BiCd4P2Rb (R-3m) was studied in r²SCAN, where its ρ equals 5.925 g/cc, its mean nearest-neighbour (NN) spacing equals 2.764 angstrom, its unit cell dimension a equals 4.500 angstrom, its unit cell dimension c equals 38.65 angstrom and its mean Bi-site bond distance (CN = 6) equals 2.977 angstrom.

In5BP4Sb2 (Pm) was studied in r²SCAN, where its ρ equals 5.120 g/cc, its mean nearest-neighbour (NN) spacing equals 2.420 angstrom, its unit cell dimension a equals 7.291 angstrom, its unit-cell edge length b equals 4.157 angstrom, its unit cell dimension c equals 10.19 angstrom and its conventional-cell β equals 90.60 deg.

As4W (C2/c) was studied in r²SCAN, where its ρ equals 8.103 g/cc, its mean nearest-neighbour (NN) spacing equals 2.459 angstrom, its unit cell dimension a equals 5.760 angstrom, its unit-cell edge length b equals 11.84 angstrom, its unit cell dimension c equals 6.199 angstrom and its conventional-cell β equals 110.4 deg.

CoCr2Ge (P4/mmm) was studied in GGA-PBEsol, where its ρ equals 8.594 g/cc, its mean nearest-neighbour (NN) spacing equals 2.390 angstrom, its unit cell dimension a equals 3.380 angstrom, its unit cell dimension c equals 3.985 angstrom and its mean Cr-site bond distance (CN = 12) equals 2.538 angstrom.

CsS3Si (P-1) was studied in GGA-PBEsol, where its ρ equals 3.119 g/cc, its mean nearest-neighbour (NN) spacing equals 2.410 angstrom, its unit cell dimension a equals 6.170 angstrom, its unit-cell edge length b equals 6.974 angstrom, its unit cell dimension c equals 7.654 angstrom and its mean Si-site bond distance (CN = 5) equals 2.237 angstrom.

Within r²SCAN, GeHf2O8Si (I-4) is found to have a ρ of 8.147 g/cc, a mean nearest-neighbour (NN) spacing of 1.781 angstrom, a unit cell dimension a of 4.780 angstrom, a unit cell dimension c of 10.45 angstrom and a mean Hf-site bond distance (CN = 8) of 2.186 angstrom.

Within GGA-PBEsol, Ba2S5SnSr2 (P1) (P1 order with 56% unlike pairs) is found to have a ρ of 4.260 g/cc, a mean nearest-neighbour (NN) spacing of 2.903 angstrom, a unit cell dimension a of 7.451 angstrom, a unit-cell edge length b of 7.455 angstrom and a unit cell dimension c of 11.44 angstrom.

Be4NaP3 (R-3m) was studied in r²SCAN, where its ρ equals 2.195 g/cc, its mean nearest-neighbour (NN) spacing equals 2.229 angstrom, its unit cell dimension a equals 3.637 angstrom, its unit cell dimension c equals 30.10 angstrom and its mean first-shell distance ⟨R⟩ for the P site equals 2.241 angstrom.

Within r²SCAN+D3(BJ), Br14C20N4 (P-1) (at 3 GPa) is found to have a ρ of 3.728 g/cc, a mean nearest-neighbour (NN) spacing of 1.550 angstrom and a mean first-shell distance ⟨R⟩ for the Br site of 1.860 angstrom.

Within r²SCAN, BaCaCdP2 (Cmc21) is found to have a ρ of 4.378 g/cc, a mean nearest-neighbour (NN) spacing of 2.815 angstrom, a unit cell dimension a of 4.345 angstrom, a unit-cell edge length b of 17.45 angstrom, a unit cell dimension c of 7.040 angstrom and a mean Cd-site bond distance (CN = 4) of 2.676 angstrom.

C3Se8 (P-1) was studied in HSE06+D3, where its ρ equals 3.972 g/cc, its mean nearest-neighbour (NN) spacing equals 1.894 angstrom, its unit cell dimension a equals 4.706 angstrom, its unit-cell edge length b equals 9.617 angstrom, its unit cell dimension c equals 12.71 angstrom and its mean first-shell distance ⟨R⟩ for the Se site equals 2.086 angstrom.

Au2PbSn3 (P42/mcm) was studied in r²SCAN, where its ρ equals 10.18 g/cc, its mean nearest-neighbour (NN) spacing equals 2.904 angstrom, its unit cell dimension a equals 6.819 angstrom and its unit cell dimension c equals 6.715 angstrom.

Within r²SCAN, MoO6TiV (P-31c) is found to have a ρ of 5.204 g/cc, a mean nearest-neighbour (NN) spacing of 1.966 angstrom, a unit cell dimension a of 4.931 angstrom, a unit cell dimension c of 8.811 angstrom and a mean V-site bond distance (CN = 6) of 1.963 angstrom.

Within r²SCAN, Cd6SSe4Te (C2/m) is found to have a ρ of 6.784 g/cc, a mean nearest-neighbour (NN) spacing of 2.780 angstrom, a unit cell dimension a of 7.017 angstrom, a unit-cell edge length b of 12.15 angstrom, a unit cell dimension c of 6.997 angstrom and a conventional-cell β of 109.3 deg.

AlInN2 (Pca21) was studied in r²SCAN, where its ρ equals 5.564 g/cc, its mean nearest-neighbour (NN) spacing equals 1.953 angstrom, its unit cell dimension a equals 5.691 angstrom, its unit-cell edge length b equals 6.758 angstrom, its unit cell dimension c equals 5.272 angstrom and its mean In-site bond distance (CN = 4) equals 2.163 angstrom.

Within HSE06+D3, Al6S3Se2Te (P3m1) is found to have a ρ of 3.052 g/cc, a mean nearest-neighbour (NN) spacing of 2.412 angstrom, a unit cell dimension a of 3.698 angstrom, a unit cell dimension c of 24.97 angstrom and a mean Al-site bond distance (CN = 4) of 2.452 angstrom.

Mg4O9Ta2 (P321) was studied in GGA-PBEsol, where its ρ equals 5.962 g/cc, its mean nearest-neighbour (NN) spacing equals 1.929 angstrom, its unit cell dimension a equals 5.225 angstrom and its unit cell dimension c equals 14.21 angstrom.

Zr3CoPd2Ge3 (Amm2) was studied in r²SCAN, where its ρ equals 8.507 g/cc, its mean nearest-neighbour (NN) spacing equals 2.561 angstrom, its unit cell dimension a equals 3.887 angstrom, its unit-cell edge length b equals 11.77 angstrom, its unit cell dimension c equals 6.513 angstrom and its mean first-shell distance ⟨R⟩ for the Zr site equals 3.083 angstrom.

HgInSbSe (R3m) was studied in GGA-PBEsol, where its ρ equals 6.704 g/cc, its mean nearest-neighbour (NN) spacing equals 2.683 angstrom, its unit cell dimension a equals 4.513 angstrom and its mean Hg-site bond distance (CN = 4) equals 2.758 angstrom.

Within GGA-PBEsol, ClNaO2 (Cmcm) is found to have a ρ of 2.527 g/cc, a mean nearest-neighbour (NN) spacing of 1.780 angstrom, a unit cell dimension a of 5.656 angstrom, a unit-cell edge length b of 6.369 angstrom, a unit cell dimension c of 6.598 angstrom and a mean Na-site bond distance (CN = 8) of 2.791 angstrom. Experimentally, ClNaO2 (C2/c) has a density of 2.5 g/cm³.

Ca3BiClBr2 (P4/mmm) was studied in HSE, where its ρ equals 3.785 g/cc, its mean nearest-neighbour (NN) spacing equals 3.048 angstrom, its unit cell dimension a equals 6.096 angstrom, its unit cell dimension c equals 6.192 angstrom and its mean Bi-site bond distance (CN = 6) equals 3.064 angstrom.

IrRu3 (C2/m) was studied in r²SCAN, where its ρ equals 14.94 g/cc, its mean nearest-neighbour (NN) spacing equals 2.674 angstrom, its unit cell dimension a equals 8.924 angstrom, its unit-cell edge length b equals 2.689 angstrom, its unit cell dimension c equals 4.661 angstrom and its conventional-cell β equals 100.0 deg.

NiO6PbTe (P312) was studied in r²SCAN, where its ρ equals 6.822 g/cc, its mean nearest-neighbour (NN) spacing equals 1.957 angstrom, its unit cell dimension a equals 5.036 angstrom, its unit cell dimension c equals 5.424 angstrom and its mean Ni-site bond distance (CN = 6) equals 1.881 angstrom.

Within r²SCAN, Ni2GaS3 (Cm) (Cm order) is found to have a ρ of 4.777 g/cc, a mean nearest-neighbour (NN) spacing of 2.178 angstrom, a unit cell dimension a of 6.217 angstrom, a unit-cell edge length b of 10.72 angstrom, a unit cell dimension c of 6.155 angstrom and a conventional-cell β of 106.3 deg.

Within r²SCAN, Al6Ga2Rh (P-62m) is found to have a ρ of 4.597 g/cc, a mean nearest-neighbour (NN) spacing of 2.555 angstrom, a unit cell dimension a of 6.910 angstrom, a unit cell dimension c of 3.531 angstrom and a mean Rh-site bond distance (CN = 9) of 2.540 angstrom.

CaO2 (Pa-3) was studied in HSE, where its ρ equals 2.991 g/cc, its mean nearest-neighbour (NN) spacing equals 1.772 angstrom, its unit cell dimension a equals 5.429 angstrom and its mean Ca-site bond distance (CN = 6) equals 2.367 angstrom. Measurements on CaO2 (I4/mmm) find a density of 3.23 g/cm³.

CuF2KPb2S2 (P-4m2) was studied in r²SCAN, where its ρ equals 6.377 g/cc, its mean nearest-neighbour (NN) spacing equals 2.657 angstrom, its unit cell dimension a equals 4.183 angstrom, its unit cell dimension c equals 9.215 angstrom and its mean K-site bond distance (CN = 8) equals 2.866 angstrom.

Within GGA-PBEsol, MoTlOF2 (Imma) (Imma order) is found to have a ρ of 8.202 g/cc, a mean nearest-neighbour (NN) spacing of 2.199 angstrom, a unit cell dimension a of 5.716 angstrom, a unit-cell edge length b of 8.776 angstrom and a unit cell dimension c of 5.720 angstrom.

CSe2 (Pbcn) was studied in HSE06+D3, where its ρ equals 2.747 g/cc, its mean nearest-neighbour (NN) spacing equals 1.687 angstrom, its unit cell dimension a equals 6.311 angstrom, its unit-cell edge length b equals 8.321 angstrom, its unit cell dimension c equals 7.826 angstrom and its mean first-shell distance ⟨R⟩ for the Se site equals 1.687 angstrom.

CaO3Zn2 (P3m1) was studied in r²SCAN, where its ρ equals 4.441 g/cc, its mean nearest-neighbour (NN) spacing equals 2.003 angstrom, its unit cell dimension a equals 3.371 angstrom, its unit cell dimension c equals 8.316 angstrom and its mean Ca-site bond distance (CN = 4) equals 2.180 angstrom.

Cl6KRbTi (I-4) was studied in r²SCAN, where its ρ equals 2.623 g/cc, its mean nearest-neighbour (NN) spacing equals 2.603 angstrom, its unit cell dimension a equals 7.012 angstrom, its unit cell dimension c equals 9.918 angstrom and its mean Ti-site bond distance (CN = 6) equals 2.349 angstrom.

Cu5Ni4Ru3 (P3m1) was studied in r²SCAN, where its ρ equals 9.901 g/cc, its mean nearest-neighbour (NN) spacing equals 2.485 angstrom, its unit cell dimension a equals 4.077 angstrom, its unit cell dimension c equals 9.971 angstrom and its mean Ru-site bond distance (CN = 8) equals 2.495 angstrom.